Simulation summary

1. a bilayer of PtSSe (Se-Pt-S from the bottom) on PtSSe (S-Pt-Se from the bottom) in AbC AbC stacking, sites lettered from the bottom, anions in capitals: LDA (remark: not checked against measurements) interlayer separation measured between the facing planes of atoms 2.524 Å, rigid-layer shear (C) mode frequency 30.0 cm-1, rigid-layer breathing mode frequency 27.5 cm-1
2. monolayer SnSSe on monolayer PtSe₂, Se-Sn-S from the bottom, in AbC AbC stacking, stacking sequence read from the bottom up, capital letters denote anions, lattice-matched by strain: LDA (remark: not checked against measurements) interlayer separation measured between the facing planes of atoms 2.635 Å, dipole potential step (upper vacuum relative to lower vacuum) -127.4 mV, rigid-layer shear (C) mode frequency 23.0 cm-1, rigid-layer breathing mode frequency 29.1 cm-1
3. a bilayer of SnSSe (Se-Sn-S from the bottom) on SnSSe (S-Sn-Se from the bottom) in AbC AcB stacking, sites lettered from the bottom, anions in capitals: rev-vdW-DF2 (remark: not checked against measurements; sensitive to the choice of valence shells) interlayer separation measured between the facing planes of atoms 2.993 Å